Calculated properties

Zr3N in P6322, on the lattice of Zr3C by PBE → mean distance to the nearest neighbour 2.292 Å, mean distance from the N site to its 6 nearest neighbours 2.292 Å